Simulation summary

PBE predicts that AcIr2B2 (space group Fddd) has a formation energy of -0.68 eV/atom.
r2SCAN gives the (101) surface of CaScSi (space group Pnma) a work function of 2.85 eV.
r2SCAN predicts that GdP (space group Fm-3m) has a density of 6.60 g/cm³, an energy above competing phases of -377 meV/atom, a cohesive energy of 5.49 eV/atom and a states at Fermi level of 0.08 per eV per atom. When it is measured, the density is 6.668 g/cm³ (X-ray).
r2SCAN gives the (131) surface of PrNiH3 (space group Cmcm) a work function of 2.98 eV.
r2SCAN+rVV10 predicts that K4SnSe4 (space group Pnma) has a magnetic moment of 0.00 μB/atom.
HSE06 defect energies with mass action gives MoS2, doped with 10^20.67 cm⁻³ Nb, grown at 1100 °C with anion share 0.85 (remark: an upper limit) a log10 of the compensating charge per cm³ of 12.
r2SCAN gives PrCoSi3 (space group I4mm) a formation energy of -0.59 eV/atom.
VASP (PBEsol) gives GaN, doped with 10^17 cm⁻³ Mg, grown at 1150 °C with anion share 0.8 and 10^0 bar of hydrogen (remark: hydrogen from H2 or its compound with the anion, whichever gives it the lower chemical potential) an acceptor level of 0.218 eV.
r2SCAN gives the (0001) surface of CoAu2O2 (space group P-3m1) (spin polarisation off) a surface energy of 0.79 J/m2.
r2SCAN predicts that YNi4Cu (space group P63/mmc) has a density of 7.98 g/cm³, an energy above competing phases of 2 meV/atom, a cohesive energy of 4.71 eV/atom and a states at Fermi level of 0.72 per eV per atom.
r2SCAN predicts that YCuSe2 (space group P3m1) has a calculated band gap of 1.37 eV.
PBE gives Co2NiGa3 (space group P-3m1) a magnetic moment of 0.24 μB/atom.